crystal & space group & system & functional & remark & result \\
\hline
LiBSe₂ & I4̄2d, #122 & uniaxial [001] strain of -1.5%, laterally clamped & MS0 & - & photon energy at which the absorption coefficient reaches 10 μm⁻¹ 4.491 eV; reflectance at 589 nm 18.43 %; n(589 nm) 2.505; extinction coefficient at 589 nm 0.000; n(193 nm) 3.014; extinction coefficient at 193 nm 2.100 \\
Ru₂ScSb₂ & I4/mmm, #139 & - & OFR2 & - & near-Fermi-level density of states (DOS, window half-width ≈ 0.2 eV) 0.521 states/eV per atom \\
Ge3SiC4 & P-6m2 & -1% uniaxial strain along [11-20] & HSE06 hybrid DFT & - & calculated bandgap 2.31 eV \\
CuAgSb2O4 & Pmn21 & - & optB88-vdW & - & calculated min. direct gap 0.194 eV \\
PdCo₃Fe & P1̄, #2 & P1̄ site ordering, fraction of unlike pairs = 62% & HSE06 hybrid DFT & doubtful: it includes the strain energy of another functional's geometry & energy relative to the Cm ordering -13.85 meV atom⁻¹ \\
Y₂STeH₂ & P3̄m1, #164 & - & HSE06 hybrid DFT & - & calculated bandgap 2.21 eV \\
FeSi₅ & I4/mcm, #140 & ε_biax = -3% in the (001) plane & DFT (PBEsol) & - & volume per atom 12.4 Å3/atom \\
Ni₆N & P3̄1m, #162 & - & DFT (PBEsol) & - & near-Fermi-level density of states (DOS, window half-width ≈ 0.2 eV) 1.099 states/eV per atom \\
Sn₄WC₅ & P3m1, #156 & - & r2SCAN meta-GGA & - & volume per atom 15.4 Å3/atom \\
Cu₃Au₂ & R3̄m, #166 & - & PET-OMAD-S (machine-learned potential) & - & volume per atom 14.0 Å3/atom \\
ordered AlAs₀.₂Sb₀.₈ & I4̄, #82 & - & r2SCAN meta-GGA & - & c13 43.31 GPa; c33 91.49 GPa; c44 44.18 GPa; ν_VRH 0.256; empirically estimated Vickers hardness 5.229 GPa; speed of sound (longitudinal, polycrystalline) 5.060 km s⁻¹ \\
Ti₂MgCaO₆ & Pmn2₁, #31 & - & mBJ & - & hole effective mass (harmonic mean over directions) 0.972 m_0 \\